MoW3S4Se4 [Pm] by HSE06+D3 -> average distance between W and its 6 nearest neighbours 2.451 Å, average distance between Mo and its 6 nearest neighbours 2.448 Å